Cu4Mg3TeO8 (space group R-3m, no. 166) / r2SCAN+rVV10 / bulk modulus: 129 GPa
anatase titanium(IV) oxide (space group I41/amd, no. 141) / r2SCAN+U / calculated band gap: 2.71 eV [experiment: band gap 3.2 eV (anatase, bulk value)]